{"formula": "C2/m Ga2O3(100) on Fm-3m PbS(100)", "xc": "r2SCAN+rVV10 with HSE06 band edges", "VBO (film − the substrate) [eV]": -3.01}
{"formula": "InF3(01-12) (R-3c) on a Cu3TaSe4(110) (P-43m) substrate", "xc": "r2SCAN+rVV10 with HSE06 band edges", "VBO (film − the substrate) [eV]": -5.03, "CBO (film − the substrate) [eV]": -0.99}
{"formula": "Cmcm InPO4(011) on Pbca HfO2(010)", "xc": "r2SCAN+rVV10 with HSE06 band edges", "VBO (film − the substrate) [eV]": 0.98, "CBO (film − the substrate) [eV]": -0.50}
{"formula": "SrMg2As2(0001) (P-3m1) on a Ga2AsP(100) (P-4m2) [zincblende (110)] substrate", "xc": "r2SCAN+rVV10 with HSE06 band edges", "VBO (film − the substrate) [eV]": -0.32, "CBO (film − the substrate) [eV]": -0.22}
{"formula": "C49-TiSi2(131)/Si(111):W_Ti, interface site", "case": "impurity sheet density 1.3×10¹⁴ cm⁻²", "xc": "HSE06 hybrid DFT", "remark": "an idealized interface; the same calculation in r2SCAN failed its lab check", "ΔE_seg from C49-TiSi2 [eV]": -1.26, "ΔΦ_Bn (doped − undoped) [eV]": -0.03}
{"formula": "a-Si0.9Mg0.1O1.16N0.5 on top of GaN", "xc": "r2SCAN with hybrid band edges", "remark": "a learned potential made the glass", "VBO (barrier for holes) [eV]": 0.461}
{"formula": "Lu(0001) (P63/mmc)/SiC(110) (F-43m) stack", "xc": "r2SCAN+rVV10 with HSE06 band edges", "remark": "this method failed a lab check: a barrier's change between two metals on one substrate", "n-type Schottky barrier height [eV]": 0.93, "p-type Schottky barrier height [eV]": 1.30}
{"formula": "Ni5Ga3/O-terminated diamond(111) Schottky junction", "xc": "r2SCAN meta-GGA", "interfacial energy σ [J/m²]": -2.49}
{"formula": "Rh2P(110) (Fm-3m)/BaTiO3(010) (Amm2) junction", "xc": "r2SCAN+rVV10", "remark": "this method failed a lab check: work of separation", "work of separation [J/m²]": 1.21}
{"formula": "AgGaSe2(110) (I-42d) on an AgInS2(110) (I-42d) substrate, coincidence cell 2", "xc": "r2SCAN+rVV10", "remark": "not checked against measurements", "VBO (film − the substrate) [eV]": 0.25, "CBO (film − the substrate) [eV]": 0.27}
{"formula": "monolayer SnS2 on Al(100)", "xc": "r2SCAN+rVV10 with HSE06 band edges", "remark": "the sheet didn't stay whole; this method failed a lab check: a barrier's change between two contacts, against spectra", "n-type Schottky barrier height [eV]": 0.041, "p-type Schottky barrier height [eV]": 2.422}
{"formula": "Er3Si5/Si(110) Schottky junction, with Pt segregation", "xc": "r2SCAN with HSE06 band edges", "remark": "this method failed its lab check; 4f levels left out", "n-type Schottky barrier height [eV]": 0.56, "p-type Schottky barrier height [eV]": 0.56}
{"formula": "Zr(10-10) (P63/mmc)/RbYS2(10-11) (R-3m) junction", "xc": "r2SCAN+rVV10", "remark": "this method failed a lab check: work of separation", "work of separation [J/m²]": 1.28}
{"formula": "monolayer SnSe on Pt(100)", "xc": "r2SCAN+rVV10", "remark": "the sheet didn't stay whole", "unrelaxed work of adhesion [J/m²]": 2.722, "interface distance d [Å]": 2.105, "WF of the contact [eV]": 5.807, "VL shift on addition of the two-dimensional layer [eV]": -1.361}
{"formula": "Gd5Si3/InP(100) Schottky junction", "xc": "r2SCAN meta-GGA", "interfacial energy σ [J/m²]": -1.11}
{"formula": "Nb(110) (Im-3m)/LaInO3(100) (Pnma) junction", "xc": "r2SCAN+rVV10", "shortest distance across the interface [Å]": 2.11, "interfacial dipole energy [eV]": 1.94}
{"formula": "AlGaAs2(112) (P-4m2) [zincblende (110)]/Ge(110) (Fd-3m) junction, coincidence cell 2", "xc": "r2SCAN+rVV10", "work of separation [J/m²]": 2.11, "minimum film–substrate interatomic distance [Å]": 2.44, "dipole at the interface [eV]": -0.22}
{"formula": "Pd3S(110) (Cmcm)/InGaSb2(112) (P-4m2) [zincblende (110)] junction", "xc": "r2SCAN+rVV10", "remark": "this method failed a lab check: work of separation", "work of separation [J/m²]": 2.19}
{"formula": "amorphous SiO2/largely crystalline HfO2 with a mixed oxide layer of 50% Rb and 50% Zr", "xc": "r2SCAN with HSE06's opening", "remark": "a learned potential made the glass", "computed band gap E_g of the slab [eV]": 4.662}
{"formula": "Nb4N5/4H-SiC(000-1) Schottky junction", "xc": "r2SCAN meta-GGA", "interfacial energy σ [J/m²]": 0.78}
{"formula": "MoSi2(001)/Si(110) contact with Bi dopant atoms on interfacial Si sites", "case": "impurity sheet density 1.59×10¹⁴ cm⁻²", "xc": "r2SCAN meta-GGA", "remark": "an idealized interface; this method failed its lab check", "ΔΦ_Bn (doped − undoped) [eV]": -0.23}
{"formula": "InGaP2(100) (P-4m2) [zincblende (110)] on an InGaO3(11-20) (P63/mmc) substrate", "xc": "r2SCAN+rVV10 with HSE06 band edges", "VBO (film − the substrate) [eV]": 2.54, "CBO (film − the substrate) [eV]": 1.03}
{"formula": "YGa6/AlGaSb2(001) Schottky junction", "xc": "r2SCAN with HSE06 band edges", "remark": "this method failed its lab check", "n-type Schottky barrier height [eV]": 0.22, "p-type Schottky barrier height [eV]": 0.63}
{"formula": "ZrCu5/ZnO(10-10) Schottky junction", "xc": "r2SCAN meta-GGA", "interfacial energy σ [J/m²]": -0.49}
{"formula": "Nb3Ga on c-BN(110)", "xc": "r2SCAN meta-GGA", "interfacial energy σ [J/m²]": 3.40}
{"formula": "Ca on CdZnTe2(110)", "xc": "r2SCAN meta-GGA", "interfacial energy σ [J/m²]": -3.11}
{"formula": "Si3N4(10-10) (P63/m)/Ca3WO6(10-1) (P21/c) junction", "xc": "r2SCAN+rVV10", "work of separation [J/m²]": 2.72, "shortest distance across the interface [Å]": 1.65, "interfacial dipole energy [eV]": 1.41}
{"formula": "Zr5Ge3/F-terminated diamond(111) Schottky junction", "xc": "r2SCAN with HSE06 band edges", "remark": "this method failed its lab check", "n-type Schottky barrier height [eV]": 0.28, "p-type Schottky barrier height [eV]": 5.02}
{"formula": "antimony occupying the nitrogen site at the boundary between the Al0.25Ga0.75N layer and the underlying GaN(0001)", "case": "impurity sheet density 2.85×10¹⁴ cm⁻²", "xc": "HSE06 hybrid DFT", "E(N site, bulk GaN) − E(main interface site) [eV]": 0.03, "ΔE vs. main interface site (N site, GaN atomic layer 4) [eV]": 0.00, "relative energy (N site in the 2nd atomic layer of GaN vs. main interface site) [eV]": 0.02, "E(N site, bulk Al0.25Ga0.75N) − E(main interface site) [eV]": 0.43}
{"formula": "RuGa on β-Ga2O3(001)", "xc": "r2SCAN meta-GGA", "interfacial energy σ [J/m²]": 1.09}
{"formula": "Tl3W/a-SiO2", "xc": "r2SCAN with HSE06 band edges", "remark": "a learned potential made the glass; doubtful", "p-type Schottky barrier height [eV]": 5.433}
{"formula": "P2/c NiWO4(120) on Pna21 ZnSiN2(010)", "xc": "r2SCAN+rVV10", "work of separation [J/m²]": 1.65, "shortest distance across the interface [Å]": 1.63, "interfacial dipole energy [eV]": 0.24}